DFT results

Crystal; System; Method; Remark; Quadrupole coupling C_Q of ¹⁷O [MHz]
InGaZnO₄ in the amorphous state; "O atom (bonded to 1 In and 2 Ga; to 1 In, 2 Ga and 1 Zn without the defect; 2.86 Å from the defect) at interstitial H (charge +1; as a hydroxyl; nearest metals Ga at 2.3 Å, Zn at 2.6 Å, In at 2.8 Å, In at 2.9 Å and In at 3.0 Å)"; LAK on r2SCAN geometries; "such values missed their lab check; a learned potential made the glass; includes a lasting rearrangement of the glass"; 4.15